At the DD-PBE0 on HSE06 geometries level, Fe_i in GaN (charge +1, spin 3/2, about C3v symmetry, nucleus: Ga with 4 N at 1.94 to 1.95 Å, 3.83 Å from the atom with the most spin, mean of 3 alike) shows a quadrupole coupling eQVzz/h of ⁶⁹Ga of -3.81 MHz and a net spin on the atom (in its Voronoi cell) of 0.002 electrons.